DFT results

Compound	Space group	Theory	Remark	Calculated onset above band gap [eV]	Onset of direct absorption at 10 per μm [eV]	Direct absorption at 589 nm [per μm]	Efficiency of an ideal solar cell 0.5 μm thick by direct absorption [%]
Ga2S3	Imm2, No. 44	r²SCAN shifted to the HSE06 gap	-	0.41	4.39	0.00	5.0
Ba3TmRu2O9	P63/mmc	r²SCAN shifted to the HSE06 gap	4f levels left out	0.10	1.87	3.3	26.5